| Crystal | Case | Functional | Remark | Result |
|---|---|---|---|---|
| cyclo[CH(CH2CH3)CH2CH2CH2CH2]_ads → cyclo[C(CH2CH3)CH2CH2CH2CH2]_ads + H_ads at the iridium (211) surface | - | rev-vdW-DF2 | not checked against measurements | reaction energy with each species adsorbed separately -0.61 eV |
| fragmentation of an adsorbed star-shaped C4 cluster into adsorbed CCC and a carbon adatom on silicon-terminated TaSi2(10-12) | star-C4: three bare carbon atoms around a fourth | optB88-vdW//rev-vdW-DF2 | not checked against measurements; the surface itself rearranges | reaction energy with each species adsorbed separately 0.14 eV |
| CH3CH(CH3)NC(CH3)NC(CH2)CH2(ads) → CH3CH(CH2)NC(CH3)NC(CH2)CH2(ads) + H(ads) on the Cu(111) surface | - | rev-vdW-DF2 | not checked against measurements | reaction energy with each species adsorbed separately 0.74 eV |
| α-cristobalite SiO2(101) surface with 4.9 single silanols/nm² | etch step (*O)3Zr(OH) + HCl(g) → (*O)3ZrCl + H2O(g) (HCl replacing OH; Zr in place of the reacting Si atom), 1.63 nm² cell | rev-vdW-DF2//r2SCAN+rVV10 | not checked against measurements | reaction energy from separated reactants to separated products -0.35 eV; reaction energy ΔE_r (free reactants to adsorbed products, desorption excluded) -0.92 eV; desorption energy E_des of the volatile product 0.57 eV |
| CH3C(CH2)CH2(ads) → CH3C(CH)CH2(ads) + H(ads) on the Mo(321) surface | - | r2SCAN+rVV10//rev-vdW-DF2 | not checked against measurements | reaction energy with each species adsorbed separately -0.35 eV |
| clean Ru(0001) | reaction [CHO2]* + Hf(NMe2)4 → NMe2* + [CHO2]Hf(NMe2)3* (Hf(NMe2)4 = tetrakis(dimethylamido)hafnium) at a full inhibitor layer of HCOOH (bound by HCOOH → CHO2* + ½ H2; 7.6 per nm²), 1.57 nm² cell | rev-vdW-DF2//r2SCAN+rVV10 | not checked against measurements; includes a rearrangement of the surface | energy of the adsorbed products relative to the separated reactants -0.25 eV |
| reaction IrH(PF3)4* + H* → Ir(PF3)4* + H2* on the Al/Ir-terminated IrAl(110) surface | - | r2SCAN+rVV10//rev-vdW-DF2 | this method puts whole depositions too far uphill | reaction energy with each species adsorbed separately -0.13 eV |
| Si(100)-(2×1) with one Si–NH2 and one Si–H on every dimer (same-side NH2 ordering along the row) | reaction N-H* + MgCp2 → N-Mg(C5H5)* + CpH (first ligand exchange), 1.18 nm² cell | rev-vdW-DF2//r2SCAN+rVV10 | not checked against measurements | reaction energy from separated reactants to separated products -0.15 eV; energy of reaction with all products still adsorbed, relative to the isolated reactants -0.48 eV; desorption energy of the gaseous byproduct 0.34 eV |
| Al(C2H5)F2(ads) → AlF2(ads) + C2H5(ads) on RuAl(100) with Al termination | - | optB88-vdW//rev-vdW-DF2 | this method puts whole depositions too far uphill | reaction energy with each species adsorbed separately 0.72 eV |
| the reaction NO* → N* + O* on Si-terminated NbSi2(10-12) | - | RPBE//rev-vdW-DF2 | not checked against measurements; the surface itself rearranges | reaction energy with each species adsorbed separately -3.04 eV |
| elementary step SiH2SiH2* → 2SiH2* on silicon-terminated PtSi(011) (indexed with b < a < c) | - | RPBE//rev-vdW-DF2 | not checked against measurements | reaction energy with each species adsorbed separately 0.80 eV |
| CH2CHC(O)CHCCHC* fragmentation step giving CH2CHCO* + CHCCHC* on an Rh(111) slab | - | r2SCAN+rVV10//rev-vdW-DF2 | not checked against measurements; the slab's lower magnetic state isn't used | reaction energy with each species adsorbed separately 0.26 eV |
| amorphous Hf2Si2O5N2 | reaction Si-N + NH3 → Si-NH2 + H-N of one molecule with one Si-N bond, at one 1.7 Å bond picked as typical, with the attacked Si bonded to 2 O and 2 N, and the leaving N to 3 Si at angles of 122° and 123° to the bond | rev-vdW-DF2 on r2SCAN+rVV10 geometries | the same calculation in r2SCAN+rVV10 missed its lab check on reaction energies; a learned potential made the glass; other bonds change too; the search is unsure in glasses with a metal; the attacked bond doesn't fully break | overall reaction energy from the free gas molecule and guest-free glass to the product (negative if downhill) 0.80 eV |
| amorphous Ta2O5 with 4.7 OH per nm² | reaction O-H* + HfCpCl3 → O-Hf(C5H5)Cl2* + HCl (HfCpCl3 = trichloro(cyclopentadienyl)hafnium), 1.27 nm² cell | r2SCAN+rVV10 | not checked against measurements; one patch of a glass that a learned potential made; other bonds change too; the slab has a lower form | energy of the adsorbed products relative to the separated reactants -1.29 eV; reaction energy from the separated reactants to the separated products -0.77 eV; desorption energy E_des of the gas-phase product 0.53 eV |
| reaction RhH(PF3)4* + H* → Rh(PF3)4* + H2* on the Al/Rh-terminated RhAl(110) surface | - | r2SCAN+rVV10//rev-vdW-DF2 | this method puts whole depositions too far uphill | reaction energy with each species adsorbed separately -1.26 eV |
| the reaction CH3CCH* → CH3CC* + H* on Si-terminated Mo5Si3(110) | - | rev-vdW-DF2 | not checked against measurements | reaction energy with each species adsorbed separately 0.32 eV |